Calculated properties

Formula, Space group, System, Method, Remark, Result
cubic rhodium, No. 225, "decohesion at a (111) layer of tungsten atoms substituting for rhodium, W areal density 4.0 nm⁻², i.e. 1 per 4 in-plane primitive cells, uncharged cell, interlayer spacing 2.19 Å at the cut", RPBE on rescaled r²SCAN geometries, not checked against measurements; may be of another magnetic state, relaxed W_sep (total for the two surfaces) 4.04 J m-2
adsorbate-free Al(111) surface, -, "ordered monolayer of the thiol C12H23F3S (R-SH → RS* + ½ H2, R = 12,12,12-trifluorododecyl), packing density 3.63 molecules/nm², 1 per supercell", rev-vdW-DF2, this kind of calculation missed its lab check; such changes were mostly too negative; a thicker slab binds a little more weakly, change in work function after coating (Δφ) 0.21 eV
the reaction CH3CH2CCHCCHCH* → CHCHCCHC* + C2H5* on Co/Si-terminated CoSi2(110), -, -, rev-vdW-DF2, not checked against measurements, "surface reaction energy ΔE, each adsorbate in its own cell 0.61 eV"
MgO, Fm-3m, "vanadium (V, which isn't a vacancy) on Mg's site, net spin 0 μB at charge +3 and 1 μB at charge +2", r2SCAN, -, "generalized coordinate change ΔQ, charge states +3/+2 1.03 amu^½ Å; largest atom displacement on changing charge state, +3/+2 0.09 Å"
"O adsorbed on clean Ir(100), coverage 10.2 nm⁻²", -, surface unit cell of 1.18 nm², r²SCAN+rVV10, "a rebuilt layer, which a real surface needn't reach", back bonds broken per computational cell 8
"AlN in the flat-layer P6_3/mmc-type hexagonal structure (planarity imposed), with Mg on 8.33% and Zr on 8.33% of cation sites", -, "lattice-matched in plane to wurtzite (0001), biaxially strained by -1%, one SQS supercell (Al40Mg4Zr4N48)", HSE06 on r²SCAN+rVV10 geometries, not checked against measurements, "valence band maximum relative to that of the wurtzite film, aligned at the anions 1.25 eV; bottom of the conduction band relative to that in the wurtzite film after aligning at the anion sites 0.24 eV"
amorphous oxide of Ga and Zn in the atomic ratio 1:1, -, "Ga atom (bonded to 4 O; 3.17 Å from the defect) at interstitial H (charge +1; as a hydroxyl; nearest metals Zn at 2.2 Å, Zn at 2.5 Å, Ga at 2.7 Å, Zn at 2.7 Å and Ga at 2.8 Å)", r2SCAN, "not checked against measurements; a learned potential made the glass; includes a lasting rearrangement of the glass; without the cell's charged background, about 0.2 eV higher per unit of positive charge; with the core hole its sign may differ", Ga 1s BE shift (initial state only) vs. mean Ga BE of the defect-free film 0.40 eV; initial-state Ga 1s core-level shift (CLS) from the same atom's binding energy in the pristine structure 0.04 eV
[VO(C6H4O2)(OH)2(H2O)]⁻ dissolved in water, -, "distorted octahedral, singlet, ligand bound by 2 phenolic O; ligand, in any protonation state: catecholate", ωB97M-V/SMD//B3LYP-D4 with no outer waters, -, lowest Wiberg bond order from V to the ligand's phenolic O 0.56; highest Wiberg bond order from V to the ligand's phenolic O 0.58; WBI(V–O_oxo) 1.96; smallest Wiberg bond order among the V–OH bonds 0.82; largest V–O(hydroxo) Wiberg bond index 0.84; vanadium–water Wiberg bond order (WBO) 0.06
second transition state in the aqueous cleavage of the Si-O bond of Si(OSiH3)2F-OSiH3 (a cluster model of SiO2) by NH2OH (by its O), -, "3 further explicit waters, etchant at 1 mol/L, associative path; at this point: H transfer", ωB97M-V/SMD//B3LYP-D4, -, WBI of the Si–O bond to the leaving group 0.43; q_IAO(central Si) 1.90 e; IAO partial charge of the leaving oxygen atom -0.91 e
gaseous NiHCl, -, name: chlorohydridonickel, G0W0@ωB97X-D3(BJ)//ωB97X-D3(BJ), not checked against measurements, "binding energy of the occupied level numbered 13 from the HOMO, degenerate sets counted once 15.5 eV; binding energy of the occupied level numbered 14 from the HOMO, degenerate sets counted once 15.9 eV; binding energy of the occupied level numbered 15 from the HOMO, degenerate sets counted once 24.3 eV"
gaseous Al(iPr-amd)Cl2, -, "10 Pa in 100 Pa of N2, iPr-amd: N,N'-diisopropylacetamidinate", unimolecular rate theory on r²SCAN-D4//PBE0-D3(BJ), the same calculation in ωB97M-V missed its lab check on main-group rates, "upper bound on the total one-step unimolecular decomposition rate constant, as log10(k/s⁻¹), at 400 °C -2.2"
hydrogen loss from adsorbed CH3CH(CH3)N (CH3CH(CH3)N* → CH3C(CH3)N* + H*) on the Ni/Si-terminated NiSi(010) slab with bulk axes b < a < c, -, -, optB88-vdW//rev-vdW-DF2, the same calculation in rev-vdW-DF2 missed its lab check, "forward barrier Ea,fwd, referenced to the adsorbed reactant 1.03 eV"
low-quartz SiO2 (0001) surface covered with geminal silanols at 9.7 OH groups per nm², -, "etch step (*O)SiF3 + SF4(g) → *OSF3 + SiF4(g) (SF4 breaking the last Si-O back bond; once the site has reacted with 1 HF), 1.44 nm² supercell", r²SCAN+rVV10, this method missed its lab check on barriers; the saddle may be that of another motion, "energy barrier measured from an intermediate state 1.52 eV; energy of the transition state with respect to the infinitely separated reactants 1.11 eV; Ea,rev (from an intermediate) 1.05 eV; effective activation energy Ea,eff (largest rise from any state to any subsequent state, desorption included) 1.52 eV"
amorphous oxide of Ga and Zn in the atomic ratio 5:1, -, "H atom (neighbours Ga at 1.67 Å (which has 3 O), Ga at 1.69 Å (3 O); nearest O at 2.78 and 2.79 Å) at an O vacancy holding one H (charge +1; as H on metal; the missing O was bonded to 3 Ga; nearest metals Ga at 1.7 Å, Ga at 1.8 Å, Ga at 2.6 Å, Ga at 3.3 Å and Ga at 3.4 Å)", LAK on r²SCAN geometries, "such values missed their lab check, which had only other elements; a learned potential made the glass; includes a lasting rearrangement of the glass", nuclear quadrupole coupling constant C_Q of ²H 0.083 MHz; electric field gradient asymmetry parameter 0.29
second intermediate formed during Si–N scission of Si(NH2)2(OH)-NHSiH3 (Si3N4 cluster model) by aqueous H3PO4, -, "6 further explicit waters, etchant at 1 mol/L, associative path; at this point: adduct", B3LYP-D4/C-PCM, -, internuclear distance of the scissile Si–N bond to the leaving group 1.737 Å
"initially clean monoclinic WO3(001) with 3.7 × 10¹⁴ O atoms per cm² replaced, each by 2 Cl atoms", -, "reaction O(surface) + Cl2(g) → 2 Cl(surface) + 1/2 O2(g), surface unit cell of 1.08 nm²", r²SCAN+rVV10, not checked against measurements, mean energy of reaction for building up this coverage from zero -0.18 eV
monoclinic hafnium oxide, No. 14, "complex of a strontium-on-hafnium substitution and an oxygen-site vacancy, charge +1, spin 1/2, on the O site with 3 Hf at a mean 2.08 Å, about C1 symmetry, nucleus: O with 2 Hf at 2.06 to 2.21 Å and 1 Sr at 2.34 Å, with the most spin", PBEsol on HSE06 geometries, this charge is never the stable one, isotropic part of the ¹⁷O hyperfine tensor -30.6 MHz; electron–nuclear dipolar coupling constant T for ¹⁷O (A∥ = A_iso + 2T) -73.2 MHz; ¹⁷O quadrupole coupling constant -8.20 MHz; net unpaired spin inside the atomic Voronoi polyhedron 0.495 electrons
diffusion of the interstitial C along the coincidence interface of Al-terminated θ-CuAl2(001) with two sheets of graphene, -, "3:20 coincidence cell, 15° rotation, graphene strained 3.5% and -0.4%", r²SCAN+rVV10, the same calculation in r2SCAN missed its lab check; an idealized interface, E_seg relative to the same defect in bulk CuAl2 (negative = bound) 0.07 eV
a-Al2O3 on a-InGaZnO4, -, Al atom (bonded to 4 O at 1.76 to 1.83 Å; 2.7 Å from the defect's centre; 1.7 Å into the amorphous Al2O3 from the interface) at an O vacancy with added N (charge +4; spin moment 1 μB; 0.4 Å into the amorphous Al2O3 from the interface) in a stack, HSE06 ΔSCF, atoms' shifts narrowly missed their lab check; one small model of the interface; the mean of any spin-split line; includes a wider rearrangement of the stack; an unsure alignment; atoms move off their sites; the passivant doesn't stay bonded at the defect; the frozen core made Al's shifts 12% off in test molecules, ΔBE(Al 2p) vs. the interior mean of defect-free amorphous Al2O3 1.87 eV
"aqueous cleavage of the Si-O bond of Si(OH)-O at a corner of the cube Si8O12, whose other corners bear H (a cluster model of SiO2) by HF2⁻", -, "3 added explicit waters, c(etchant) = 1 mol/L, along the associative path", ωB97M-V/C-PCM//B3LYP-D4, this method missed its lab check, largest free energy barrier at 25 °C measured from the reactants or any preceding minimum 54.9 kJ mol⁻¹
vitreous Nb2O5, -, "reaction Nb-O + NH3 → Nb-NH2 + H-O of one molecule with one Nb-O bond, minimum from a search over such bonds", PBE0-D3(BJ) on r²SCAN+rVV10 geometries, the same calculation in r2SCAN+rVV10 missed its lab check on reaction energies; a learned potential made the glass; the search is unsure in glasses with a metal, reaction energy relative to the gas-phase molecule and the pristine glass (negative = exothermic) -1.17 eV
Mo(110) with a (2×1) half-layer of O in threefold hollows, -, "band of the bend of OH bonded to three Mo (mixed with the Mo-O stretch of OH bonded to three Mo; the lower in wavenumber of 2 such; one mode per cell) at the reacting site after the step H2O → OH* + H* (H2O dissociates at a bond to H), 1.1 nm² supercell", r²SCAN+rVV10, such values missed their lab check in r2SCAN+rVV10; the product may have lower forms, band position (harmonic approximation) 593 cm^-1; harmonic wavenumber with deuterium substituted for hydrogen 485 cm^-1
gas-phase proton-transfer reaction GeCl4 + HBr → GeBrCl3 + HCl, -, -, PW6B95-D3(BJ)//ωB97X-D3(BJ), the same calculation in ωB97M-V missed its lab check on activation energies, "Δ‡H at 298 K (singlet PES, referenced to separated reactants) 126.7 kJ mol⁻¹"
B at the Cu(111)/α-Al2O3(0001) coincidence interface with Al-terminated α-Al2O3, -, "one solute per 0.72 nm² of interface, lattice-matched at 13:4 surface cells with a 13.9° twist, mismatch strain of -4.2% and -4.2% taken up by Al2O3", r2SCAN, "this method missed its lab check; an idealized interface, with no sites tried inside the Al2O3; the cell's two interfaces act on each other across the thin layer; a lower, rearranged form isn't counted; the fracture surfaces are metastable", "Rice-Wang ΔW_sep per solute, solute retained on the cleaved Cu surface (< 0 embrittling) 1.12 eV; Δ(2γ_int), solute on the Cu fracture surface 0.25 J m-2"
"α-AlF3(01-12), six-coordinated site", -, "reaction AlCl* + 2 F* → Al vacancy + AlF2Cl(g) at a top Al atom (originally bonded to 6 F), surface unit cell of 1.92 nm²", RPBE//r²SCAN+rVV10, not checked against measurements, desorption energy of the volatile etch product 3.10 eV
formation of [Hg(C3H2O4)2(H2O)]²⁻ from [Hg(C3H3O4)(OH)(H2O)2] and C3H2O4²⁻ with release of 2 H2O in aqueous solution, -, "ligand, in any protonation state: malonate", ωB97M-V/SMD//B3LYP-D4 with no outer waters, this method missed its lab check; the method's mean absolute error on like measurements is 9.3 log units, binding constant expressed as log10 K at 25 °C 8.1; ΔrG° at 25 °C -46.0 kJ mol⁻¹
"4-atom Ni cluster on the bare, p(2×2)-reconstructed Si(100) surface with buckled dimers", -, -, r²SCAN+rVV10, "this method missed its lab check; reactions weren't searched for, so a lower one may exist", energy of a surface-bond-breaking form relative to the ground-state intact form -0.42 eV
a-InGaZnO (In:Ga:Zn = 3:2:1), -, "O atom (bonded to 2 In and 1 Ga; to 3 In and 1 Ga without the defect; 2.58 Å from the defect) at an O vacancy (charge +2; the missing O was bonded to 4 In; nearest metals In at 2.3 Å, In at 2.5 Å, In at 2.6 Å, In at 2.9 Å and In at 3.2 Å)", r2SCAN, "not checked against measurements; a learned potential made the glass; without the cell's charged background, about 0.2 eV higher per unit of positive charge; with the core hole its sign may differ", O 1s BE shift (initial state only) vs. mean O BE of the defect-free film 0.35 eV; initial-state O 1s core-level shift (CLS) from the same atom's binding energy in the pristine structure 0.06 eV
bare monoclinic ZrO2(-111), -, "surface Zr atom (bonded to 6 O, and to As of the adsorbate; 1.1 Å below the adsorbate-free surface's top heavy atom) beside intact adsorbed AsH3, coverage 0.75 per nm²", r²SCAN ΔSCF on r²SCAN+rVV10 geometries, "its lab check passed, but had no case like this; its calibration, in a metal, may not carry over; less sure for a transition metal in a compound", BE(Zr 3d5/2) relative to E_vac of the surface prior to adsorption (single-line experimental calibration) 186.86 eV
4H-silicon carbide, No. 186, "technetium-on-silicon substitution, 4H polytype, charge 0, spin 1/2, on the quasi-cubic site of Si, about C1 symmetry, nucleus: Si with 4 C at 1.88 to 1.90 Å, 3.02 Å from the atom with the most spin", HSE06, -, net unpaired spin inside the atomic Voronoi polyhedron 0.017 electrons; s-orbital spin population in the atom's PAW sphere 0.005 electrons; atomic p spin population ρp (PAW sphere) 0.009 electrons; integrated d spin density inside the atomic PAW sphere 0.001 electrons
a-InGaZnO (In:Ga:Zn = 5:1:3), -, "O atom (bonded to 2 In, 1 Ga and 1 Zn; 2.28 Å from the defect) at interstitial H (charge -1; as a hydroxyl; nearest metals Zn at 2.5 Å, Zn at 2.8 Å, In at 2.8 Å, In at 2.8 Å and Zn at 2.8 Å)", r2SCAN, "such values missed their lab check; a learned potential made the glass; it may ionize in a larger cell; metals trap two of the electrons, and in HSE06 such forms are almost never as stable as charge +1; includes a lasting rearrangement of the glass", ¹⁷O NMR quadrupolar coupling parameter C_Q -1.60 MHz; electric field gradient asymmetry parameter 0.52
clean InP(110) slab, -, "etch step *PH2 + *PH → *P + PH3(g) (PH3 forming from PH2 and a neighbouring PH; once the site has reacted with 3 HBr), surface unit cell of 1.47 nm²", r²SCAN+rVV10, not checked against measurements; a higher saddle may lie on the way; the initial surface may have a lower form; the reference surface relaxed to a lower form; the saddle covers only a later part of the step, activation energy barrier 0.90 eV